Simulation summary

Crystal	Symmetry	Method	Remark	Energy of mixing from VC and WC in the P-6m2 structure [meV/atom]
V3WC4	Fmm2	r²SCAN-L	doubtful: it includes the strain energy of another functional's geometry	33.79